Ca2VO3 in Immm, orthorhombic
functional: r2SCAN+U
B/G: 1.50
v_l: 7.94 km s⁻¹
shear wave velocity: 4.72 km s⁻¹
mean sound velocity v_m: 5.22 km s⁻¹
T_D: 673 K
glass limit of κ_lat: 1.8 W/(m·K)

LaIr2Sn2 in P4/nmm, tetragonal
functional: r²SCAN
remark: metallic, and in good metals electrons carry most of the heat
B/G: 3.56
v_l: 4.05 km s⁻¹
shear wave velocity: 1.83 km s⁻¹
mean sound velocity v_m: 2.06 km s⁻¹
T_D: 219 K
glass limit of κ_lat: 0.55 W/(m·K)